With TPSS, we obtain for BaMgIn2Ga2 [P-3m1] (remark: doubtful: it includes the strain energy of another functional's geometry) a formation enthalpy of -0.3 eV atom⁻¹.
Calculations on a 2D sheet of HfZrSnS6 [R3] (1-layer-thick film) with SevenNet-l3i5+D3(BJ) (machine-learned potential) yield a formation enthalpy of -1.2 eV atom⁻¹.
With optB88-vdW, we obtain for NbV2W9 [Immm] (remark: doubtful: it includes the strain energy of another functional's geometry) a formation enthalpy of -0.1 eV atom⁻¹.
Calculations on AgIn2PSe2 [I-4m2] with r²SCAN yield a formation enthalpy of -0.5 eV atom⁻¹.
With HSE, we obtain for Hf5ZrAl2C2 [Amm2] (remark: doubtful: it includes the strain energy of another functional's geometry) a formation enthalpy of -0.7 eV atom⁻¹.
With PET-OMat-S (machine-learned potential), we obtain for Ta2V4RhNi [Pm] a formation enthalpy of -0.2 eV atom⁻¹.
In experiments on AuSn (hexagonal, P63/mmc), the formation enthalpy is -30.5 kJ/mol, or -0.158 eV/atom (298 K). Calculations on AuSn [Pnma] with HSE (remark: doubtful: it includes the strain energy of another functional's geometry) yield a formation enthalpy of -0.1 eV atom⁻¹.
With optB88-vdW, we obtain for AgGa4Al3 [C2/m] (remark: doubtful: it includes the strain energy of another functional's geometry) a formation enthalpy of 0.1 eV atom⁻¹.
Experiment gives Ir2S3 (Pbcn) a formation enthalpy of -56 kcal/mol (298 K). Calculations on Ir2S3 [Pbcn] with r2SCAN+SOC (remark: doubtful: it includes the strain energy of another functional's geometry) yield a formation enthalpy of -0.5 eV atom⁻¹.
Calculations on lanthanum yttriate (LaYO3) [Pmn21] with r²SCAN yield a formation enthalpy of -3.7 eV atom⁻¹.
Calculations on BaCu2Te2 [Pnma] with GGA-PBEsol yield a formation enthalpy of -0.7 eV atom⁻¹.
Calculations on Co2PtNi3 [Amm2] with optPBE-vdW (remark: doubtful: it includes the strain energy of another functional's geometry) yield a formation enthalpy of 0.0 eV atom⁻¹.
Calculations on Y2Rh2Zn [Immm] with HSE (remark: doubtful: it includes the strain energy of another functional's geometry) yield a formation enthalpy of -0.9 eV atom⁻¹.
Calculations on AgHS [Aem2] with PET-OMAD-S+D3(BJ) (machine-learned potential) yield a formation enthalpy of -0.1 eV atom⁻¹.
With vdW-DF2, we obtain for Hf3Sc3Mn2Ru4 [I4/mmm] (remark: doubtful: it includes the strain energy of another functional's geometry) a formation enthalpy of -0.5 eV atom⁻¹.
Calculations on ordered Si0.25Ge0.75S [Cm] with SevenNet-l3i5 (machine-learned potential) (remark: doubtful: it includes the strain energy of another functional's geometry) yield a formation enthalpy of -0.3 eV atom⁻¹.
With SCAN+rVV10, we obtain for PbZnCd2SSe3 [Pm] a formation enthalpy of -0.6 eV atom⁻¹.
Calculations on Pd8AuIn2 [Immm] with r²SCAN yield a formation enthalpy of -0.3 eV atom⁻¹.
Calculations on Y6FeSn2 [P-62m] with HSE (remark: doubtful: it includes the strain energy of another functional's geometry) yield a formation enthalpy of -0.5 eV atom⁻¹.
Calculations on a 2D sheet of PtSnNb2S8 [Pm] (1-layer-thick film) with optB88-vdW (remark: doubtful: it includes the strain energy of another functional's geometry) yield a formation enthalpy of -0.7 eV atom⁻¹.
With LDA, we obtain for silver tetrathioarsenate (Ag3AsS4) [Pmn21] (remark: doubtful: it includes the strain energy of another functional's geometry) a formation enthalpy of -0.1 eV atom⁻¹.
With GGA-PBEsol, we obtain for ordered Hf0.5Ti0.5Pd2 [Cmmm] (remark: doubtful: it relaxed to a cell whose proportions differ from the given one's by over 8%) a formation enthalpy of -0.7 eV atom⁻¹.
With PET-OMat-S (machine-learned potential), we obtain for LaMn2SiN [Cmcm] (remark: not the ground state) a formation enthalpy of -0.8 eV atom⁻¹.
Calculations on Ru3PtCu2Al2 [Fmmm] with MACE-MPA-0 (machine-learned potential) yield a formation enthalpy of -0.3 eV atom⁻¹.
Calculations on Ag2CdGeSeTe3 [Ama2] with PET-OMat-S (machine-learned potential) yield a formation enthalpy of -0.2 eV atom⁻¹.
With r²SCAN, we obtain for TaNbO5 [P21/m] a formation enthalpy of -3.0 eV atom⁻¹.
With GGA-PBEsol, we obtain for Nb3TaC3 [Cmcm] a formation enthalpy of -0.6 eV atom⁻¹.
Calculations on Zn6S2Te3Se [P1] with GGA-PBEsol yield a formation enthalpy of -0.6 eV atom⁻¹.
Calculations on Cu4ZnAl [C2/m] with LDA (remark: doubtful: it includes the strain energy of another functional's geometry) yield a formation enthalpy of -0.1 eV atom⁻¹.
Calculations on SrLaGaO4 [I4mm] with r²SCAN yield a formation enthalpy of -3.0 eV atom⁻¹.
With TM, we obtain for Sc3Pd12In [P4/mmm] (remark: doubtful: it includes the strain energy of another functional's geometry) a formation enthalpy of -0.7 eV atom⁻¹.
With HSE, we obtain for ScAuAl [P-62c] a formation enthalpy of -0.8 eV atom⁻¹.